Simulation summary

According to PBEsol, the (11-20) Au2 Ca1 Sn2 Sr1 surface (P-3m1) (film thickness 9.6 Å) has a surface energy per unit area of 0.9 J/m2.
When Ga0.75Al0.25N (alloy, amorphous) is measured, the optical gap is 4.1 eV (film, from transmission cutoff near 300 nm, UV-visible transmission). According to revTPSS, the neutral point defect V_{Ga} (site 2 of 3) in ordered Ga0.75Al0.25N (R3m) (32 atoms per supercell) (remark: doubtful) has a calculated largest gap near E_F of 0.503 eV.
According to optPBE-vdW, Y2Pt3AlGe4 (P-4m2) has a DOS within ~0.4 eV of E_F of 0.290 states/eV per atom.
At the HSE06 level, Nb substituting for Sc (8-fold site) in Sc5Si3 (P63/mcm) (1 in 30) shows a DOS within ~0.4 eV of E_F of 0.426 states/eV per atom.